{"formula": "MgV2P2O10", "sg": "C2/m", "xc": "PBEsol+DMFT", "largest lasting magnetic moment of any d shell in the paramagnetic regime [μ_B]": 1.033, "largest instantaneous d-electron local moment [μ_B]": 1.589}
{"formula": "TiNi4Cu3", "sg": "I4/mmm", "xc": "PBEsol", "remark": "without LO-TO splitting", "highest Γ-point phonon frequency [cm-1]": 290}
{"formula": "MnAlF5", "sg": "Cmcm", "case": "Li substituting for Mn, 1 in 6", "xc": "r2SCANh", "computed widest DOS gap near the Fermi level E_F [eV]": 4.509, "computed HOMO-LUMO gap [eV]": 0.020, "total spin magnetic moment of the cell [μ_B]": 24, "maximum local spin moment [μ_B]": 4.288}
{"formula": "Li3HTeO4", "sg": "P21/m", "case": "Pb substituting for Li (site 1 of 2), 1 in 12", "xc": "rVV10", "computed widest DOS gap near the Fermi level E_F [eV]": 2.085, "computed HOMO-LUMO gap [eV]": 0.000}
{"formula": "chalcopyrite MgSiP2", "sg": "I-42d", "case": "Nb substituting for Si, 1 in 10", "xc": "GAM", "substitution energy [eV]": 1.66}
{"formula": "YSeF (yttrium selenide fluoride)", "sg": "P21/m, No. 11", "case": "phosphorus substitutional on selenium (site 1 of 4), 12.5% P doping", "xc": "r2SCAN", "lattice constant a [Å]": 9.982, "b lattice parameter [Å]": 4.054, "c [Å]": 13.12, "⟨d⟩ from the doped site to its 5 NNs [Å]": 2.968, "ΔV_atom/V_atom [%]": -0.188}
{"formula": "wurtz-stannite MnCu2SiSe4", "xc": "PBEsol+DMFT", "largest lasting magnetic moment of any d shell in the paramagnetic regime [μ_B]": 4.822, "largest instantaneous d-electron local moment [μ_B]": 4.841}
{"formula": "Al2CuCo3(11-20) slab", "sg": "P3m1, No. 156", "case": "5.2 Å thick", "xc": "PBEsol", "γ_surf [J m⁻²]": 1.94}
{"formula": "Ta2WN3", "sg": "P3", "case": "Hf substituting for W, 1 in 6", "xc": "PBEsol", "substitution energy [eV]": -4.27}
{"formula": "In2BiSbTe6", "case": "neutral tellurium vacancy (site 1 of 6) in a sheet, 20-atom supercell, elemental reference states", "xc": "HSE06", "remark": "doubtful: it includes the strain energy of another functional's geometry", "E_f [eV]": 1.00}
{"formula": "Cu2Ni2Co(10-10) slab", "sg": "P-3m1, No. 164", "case": "8.6 Å thick", "xc": "HSE06", "remark": "doubtful: the cells may be in different spin or electronic states, so their differences needn't come from the stated change", "average DOS within approximately ±0.2 eV of the Fermi level [states/eV per atom]": 0.264, "spin polarization near the Fermi level [%]": -19.64, "maximum local spin moment [μ_B]": 2.200}
{"formula": "NiAgCu2", "sg": "R3m", "case": "(11-20) surface, 3.9 Å film", "xc": "PBEsol", "average DOS within approximately ±0.2 eV of the Fermi level [states/eV per atom]": 0.633, "maximum local spin moment [μ_B]": 0.627}
{"formula": "NiO", "sg": "R-3m", "experiment": "ordered moment 2 μB (rhombohedral, for Ni, neutron diffraction)", "xc": "CAM-B3LYP", "maximum local spin moment [μ_B]": 1.703}
{"formula": "PuI3 (plutonium(III) iodide)", "sg": "Cmcm, No. 63", "case": "ultrathin sheet, 1 monolayer", "xc": "MVS", "conduction band minimum below the vacuum level [eV]": 4.44}
{"formula": "Cu2NiFe(110) slab", "sg": "P4mm, No. 99", "case": "3.5 Å thick", "xc": "LDA", "remark": "doubtful: it includes the strain energy of another functional's geometry", "γ_surf [J m⁻²]": 2.71}
{"formula": "Al4Mo(110) slab", "sg": "I4/m, No. 87", "case": "9.3 Å thick", "xc": "r2SCAN+SOC", "average DOS within approximately ±0.2 eV of the Fermi level [states/eV per atom]": 0.552}
{"formula": "Co3RhSb12", "sg": "R-3, No. 148", "case": "arsenic substitutional on antimony (next to 1 Co, 1 Rh and 2 Sb), 1/24 substitution", "xc": "PBEsol", "substitution energy [eV]": 0.07}
{"formula": "AgLa2F8", "sg": "C2/m, No. 12", "case": "calcium substitutional on lanthanum, 1/6 substitution", "xc": "PBEsol", "average DOS within approximately ±0.4 eV of the Fermi level [states/eV per atom]": 0.223}
{"formula": "Ga3PAs2", "sg": "C222, No. 21", "case": "neutral arsenic vacancy (site 1 of 3), 24-atom supercell, elemental reference states", "xc": "SevenNet-l3i5 (machine-learned potential)", "E_f [eV]": 2.64}
{"formula": "PtZr2Ge2(100) slab", "sg": "P4/mbm, No. 127", "case": "9.8 Å thick", "xc": "HISS", "remark": "doubtful: it includes the strain energy of another functional's geometry", "γ_surf [J m⁻²]": 1.82}
{"formula": "Mg2CaSbAs", "sg": "P3m1, No. 156", "xc": "evGW0@r2SCAN", "computed band gap [eV]": 1.93}
{"formula": "KSnF3 (potassium trifluorostannate(II))", "sg": "P21/m, No. 11", "case": "sodium substitutional on potassium, 1/6 substitution", "xc": "r2SCAN+SOC", "computed widest DOS gap near the Fermi level E_F [eV]": 3.740, "computed HOMO-LUMO gap [eV]": 3.740}
{"formula": "CuAuPt2", "sg": "R-3m, No. 166", "xc": "PBEsol", "lowest q = 0 optical phonon frequency ν_opt (minus sign if imaginary) [cm-1]": 48.20}
{"formula": "NiNbZrP(010) slab", "sg": "P21/m, No. 11", "case": "3.6 Å thick", "xc": "HISS", "average DOS within approximately ±0.2 eV of the Fermi level [states/eV per atom]": 0.434}
{"formula": "SnAg4Pd(100) slab", "sg": "C2/m, No. 12", "case": "8.6 Å thick", "xc": "TM", "remark": "doubtful", "vacuum work function [eV]": 4.30}
{"formula": "W2S3Se", "sg": "P21/m", "case": "N substituting for S (site 2 of 3), 16.7% N", "xc": "r2SCAN", "computed HOMO-LUMO gap [eV]": 0.000}
{"formula": "NiCoAs(010) slab", "sg": "Pnma, No. 62", "case": "5.2 Å thick", "xc": "LDA", "average DOS within approximately ±0.2 eV of the Fermi level [states/eV per atom]": 0.745}
{"formula": "K4Ag2SbBi", "sg": "Amm2, No. 38", "case": "neutral antimony vacancy, cell size N_atoms = 32", "xc": "r2SCAN+D3(BJ)", "remark": "doubtful: the moment doesn't fit the electron count, so bands are partly filled on this k-mesh", "total spin magnetic moment of the cell [μ_B]": 0.503, "maximum local spin moment [μ_B]": 0.019}
{"formula": "TiSi2 (titanium disilicide)", "sg": "P21/m, No. 11", "experiment": "TiSi2 (face-centred orthorhombic, Fddd): band gap 0 eV (a metal, no gap)", "xc": "HSE06", "computed band gap [eV]": 0.00}
{"formula": "Al4PAsSb2", "sg": "Amm2, No. 38", "case": "selenium substitutional on phosphorus, 1/4 substitution", "xc": "mBEEF", "remark": "doubtful", "total spin magnetic moment of the cell [μ_B]": 0.108, "maximum local spin moment [μ_B]": 0.012}
{"formula": "Mg5Si3", "sg": "I4/mcm, No. 140", "case": "lead substitutional on silicon (5-fold site), 8.33% Pb doping", "xc": "N12", "average DOS within approximately ±0.4 eV of the Fermi level [states/eV per atom]": 0.352}
{"formula": "NiAs-type SnPt", "sg": "P63/mmc, No. 194", "case": "iron substitutional on tin, 1/16 substitution", "xc": "PET-OMat-S (machine-learned potential)", "substitution energy [eV]": 1.84}